HSE12s+SOC run on Ca₂YGa₆, (10-10) film, film thickness ca. 13 Å, Miller–Bravais indices {11-20} in the hexagonal parent, Sr substitution at the outermost Ca positions finished: work function Φ = 3.7 eV
vdW-DF3-opt2 run on RbLiBr₂ [Immm], (100)-oriented surface, 6.4-Å-thick slab finished: E_vac − E_VBM = 5.9 eV